crystal	system	method	remark	core-level Ga 2p binding-energy shift (relative to its element's mean in the defect-free film) [eV]
reduced-density amorphous InGaZnO₄ (ρ = 5.24 g cm⁻³)	Ga atom (neighbours O at 1.82, 1.85 and 1.93 Å; H at 1.55 Å; nearest metal In at 3.00 Å; 1.55 Å from the defect) at an O vacancy holding two H (charge 0; as two H on metals; the missing O was bonded to 2 Ga and 1 Zn; nearest metals Ga at 1.9 Å, Zn at 2.1 Å, Ga at 2.2 Å, In at 3.4 Å and Ga at 3.7 Å)	r2SCAN ΔSCF	not checked against measurements; a learned potential made the glass	0.26